Simulation summary

Crystal	Space group	System	Theory	Average DOS within approximately ±0.2 eV of the Fermi level [states/eV per atom]
NiSi2P3	Imm2	-1.5% uniaxial strain along [001]	vdW-DF-C09	0.246
TaMoN	P4/nmm	-1% uniaxial strain parallel to [001]	vdW-DF3-opt2	0.275
Rh3AgCu2Al2	Pmmm	-	MS0	0.369
CsMoSeO6	P312	-	HSE	0.133
Sc2PtAl4Ge2	I4/mmm	-	LDA	0.408
Ni2GeSi	P4/nmm	-	GGA-PBEsol	0.299
Ta3Ir4Al	P4/mmm	-	GGA-PBEsol	0.593
Ru8Ge	I4/mmm	-	GGA-PBEsol	0.867